Calculated properties

| Formula | Space group | Case | Method | Remark | Result |
|---|---|---|---|---|---|
| Mg$_2$BVO$_6$ | R3 | [11$\bar{2}$0] axis strained uniaxially by -4.5% | GGA-PBE | doubtful | hole mass (harmonic mean over directions) 2.059 m_e |
| KLiTa2O6 | Pmm2 | - | GGA-PBE | doubtful | hole mass (harmonic mean over directions) 1.701 m_e |
| CdSnS$_2$ (cadmium tin sulfide) | R3m | [1$\bar{1}$00] axis strained uniaxially by +1.5% | LDA | - | hole mass (harmonic mean over directions) 0.221 m_e; energy relative to the unstrained cell 0.629 meV/atom; uniaxial stress, positive in tension 0.530 GPa |
| In$_2$ScAlN$_4$ (indium scandium aluminum nitride) | Cm | [100] axis strained uniaxially by -2% | r2SCAN+rVV10 | - | hole mass (harmonic mean over directions) 1.206 m_e; energy relative to the unstrained cell 3.194 meV/atom; uniaxial stress, positive in tension -3.571 GPa |
| K2TlScBr6 | Fm-3m | at 8 GPa | GGA-PBE | - | hole mass (harmonic mean over directions) 0.373 m_e |
| Zr$_3$Se$_2$S$_4$ | P$\bar{1}$ | +0.5% biaxial strain parallel to (001) | TASK | - | hole mass (harmonic mean over directions) 0.831 m_e |
| Zn$_3$SSe$_2$ | Cmc2$_1$ | -4.5% biaxial strain parallel to (100) | GGA-PBEsol | - | hole mass (harmonic mean over directions) 0.316 m_e; energy relative to the unstrained cell 32.61 meV/atom; mean in-plane stress, positive in tension -4.977 GPa |
| Mg2ScNbO6 | Pmm2 | - | GGA-PBE | doubtful | hole mass (harmonic mean over directions) 2.323 m_e |
| Ge$_3$Si$_7$ | I$\bar{4}$m2 | - | r²SCAN | - | hole mass (harmonic mean over directions) 0.192 m_e |
| rock-salt MgS | Fm-3m | +2% biaxial strain in the (001) plane, other dimensions held | GGA-PBEsol | - | hole mass (harmonic mean over directions) 0.482 m_e; energy relative to the unstrained cell 7.687 meV/atom; mean in-plane stress, positive in tension 3.433 GPa |
| TaNbO5 | Pmc21 | -1.5% uniaxial strain along [100] | GGA-PBE | - | hole mass (harmonic mean over directions) 1.708 m_e |
| orthorhombic MgSiO$_3$ perovskite | - | [100] axis strained uniaxially by -0.75% | mBJ | - | hole mass (harmonic mean over directions) 1.786 m_e |
| Zn5Se4Te | I-4m2 | - | AM05 | - | hole mass (harmonic mean over directions) 0.248 m_e |
| gahnite (Al$_2$ZnO$_4$) | - | +1.5% biaxial strain parallel to (001) | GLLB-SC | doubtful | hole mass (harmonic mean over directions) 1.008 m_e |
| WMoO$_6$ (tungsten molybdenum oxide) | Amm2 | [010]–[001] shear strain: +1.12% | GGA-PBE | doubtful | hole mass (harmonic mean over directions) 1.644 m_e |
| TiZr$_2$SiO$_8$ | Cmmm | [100] axis strained uniaxially by -1% | GGA-PBE | doubtful | hole mass (harmonic mean over directions) 2.020 m_e |
| SiP | - | freestanding sheet, in-plane strain: +2%, biaxial | r²SCAN | - | hole mass (harmonic mean over directions) 1.326 m_e |
| SnZnS2 | P-6m2 | - | LDA | - | hole mass (harmonic mean over directions) 1.168 m_e |
| LiAuI$_4$ (lithium gold iodide) | P2$_1$/c | +1% biaxial strain parallel to (001) | PBE+D3(BJ) | doubtful | hole mass (harmonic mean over directions) 0.904 m_e |
| rock-salt KBr | Fm-3m | at 3 GPa | PBE+D3 | - | hole mass (harmonic mean over directions) 1.147 m_e |
| GeTiO$_4$ | F$\bar{4}$3m | - | r²SCAN | doubtful | hole mass (harmonic mean over directions) 2.286 m_e |
| Sn$_3$GeSi$_2$N$_8$ | Pm | [010] axis strained uniaxially by -1.5% | optB88-vdW | doubtful | hole mass (harmonic mean over directions) 1.512 m_e |
| Pb2ZrHfO6 | Pmm2 | +1% biaxial strain in the (001) plane | r²SCAN | doubtful | hole mass (harmonic mean over directions) 0.624 m_e |
| Zn$_2$GaAl$_3$O$_8$ (zinc gallium aluminum oxide) | Cm | +2.4% biaxial strain parallel to (100), zero out-of-plane strain | SCAN | doubtful | hole mass (harmonic mean over directions) 1.523 m_e |
| Mg$_6$S$_3$Se$_2$Te | P3m1 | - | GGA-PBEsol | - | hole mass (harmonic mean over directions) 0.474 m_e |
| ZrI$_4$ (zirconium iodide) | P$\bar{4}$3m | +2% biaxial strain parallel to (001), zero out-of-plane strain | rev-vdW-DF2 | doubtful | hole mass (harmonic mean over directions) 1.883 m_e |
| wurtzite-derived MgGeN$_2$ | - | -0.75% biaxial strain parallel to (001) | PBEsol+D3 | - | hole mass (harmonic mean over directions) 0.572 m_e; energy relative to the unstrained cell 1.362 meV/atom; mean in-plane stress, positive in tension -2.466 GPa |
| TiSiO$_4$ | P2 | - | r²SCAN | doubtful | hole mass (harmonic mean over directions) 2.295 m_e |
| Tl$_2$InI$_3$ (thallium indium iodide) | Cmmm | - | WC | - | hole mass (harmonic mean over directions) 0.300 m_e |
| SrZnSe2 | P3m1 | at 0.5 GPa | GGA-PBE | doubtful | hole mass (harmonic mean over directions) 2.005 m_e |
| Cd$_5$ZnS$_6$ (cadmium zinc sulfide) | R3 | -2% biaxial strain parallel to (0001) | GGA-PBEsol | - | hole mass (harmonic mean over directions) 0.341 m_e; energy relative to the unstrained cell 6.718 meV/atom; mean in-plane stress, positive in tension -2.111 GPa |
| Si3GeN4SeO | P1 | +1.5% biaxial strain in the (100) plane, other dimensions held | GGA-PBE | doubtful | hole mass (harmonic mean over directions) 3.410 m_e |